K2CdF4 (Pbam)
functional: DFT-r2SCAN
net spin moment: 0.00 μ_B/atom